Calculated properties

GaPdMg (1 0 0) [Pnma], d_slab = 11.6 Å by DFT (LDA) (remark: doubtful: it includes the strain energy of another functional's geometry) => E_surf 1.4 J/m2
CoNbP (10-10) [P-62m], d_slab = 15.6 Å by HISS (remark: doubtful: it includes the strain energy of another functional's geometry) => E_surf 3.0 J/m2